With RPBE, we obtain for Sn diffusion along the coincidence interface of Cu(111) with Ti-terminated TiN(111) (matched at 4:3 surface cells, rotated by 30°, TiN strained by -2.4% and -2.4%) (remark: the same calculation in r2SCAN missed its lab check; an idealized interface) a migration barrier of the Sn_Cu–V_Cu complex in the [-101] direction of 0.88 eV and a migration barrier of the Sn_Cu–V_Cu complex in the [1-21] direction of 0.88 eV.